Simulation summary

cubic AgPd2As (Fm-3m) was studied in r²SCAN, where its calculated energy gap equals 0.00 eV.

Within PBEsol, AgZn2Al (Pmmn) (on the lattice of CuZn2Al) is found to have a calculated energy gap of 0.00 eV.

cubic SnRe3 (Pm-3n) was studied in HSE12, where its calculated energy gap equals 0.00 eV.

trigonal Sn3Mg3S4Se2 (P3m1) was studied in HSE06, where its calculated energy gap equals 0.00 eV.

Within r²SCAN, orthorhombic ZnCuCa (Imma) is found to have a calculated energy gap of 0.00 eV.

tetragonal Li2GeMoN4 (I-4) (+2% (001) biaxial strain, out-of-plane dimension fixed) was studied in optB88-vdW, where its calculated energy gap equals 1.61 eV.

Within HSE06, Mg2Zn2S3Te (Cmmm) (on the lattice of Mg2Cd2S3Te) is found to have a calculated energy gap of 0.00 eV.

Within evGW@r²SCAN, tetragonal InK3Br4 (I4/mmm) is found to have a calculated energy gap of 4.73 eV.

Within r²SCAN, tetragonal Sr2TeF2 (I4/mmm) is found to have a calculated energy gap of 2.81 eV.

Within SCAN, tetragonal TiWTa4 (P4/mmm) is found to have a calculated energy gap of 0.00 eV.

Within LDA, tetragonal Sn2HgMgP4 (I-4) (uniaxial strain ∥ [001]: +1.6%) is found to have a calculated energy gap of 0.38 eV.

rhombohedral V2CaBa2O8 (R-3m) (same cell size and shape as Ba2SrV2O8) was studied in AK13, where its calculated energy gap equals 4.31 eV.